Calculated properties

Sc5Ga2Sb (Cmcm) was studied in r²SCAN+rVV10, where its principal EFG component V_zz at Sb equals 10.42 10²¹ V/m², its antimony quadrupole asymmetry parameter equals 0.12 and its max ν_NQR(¹²¹Sb) equals 40.9 MHz.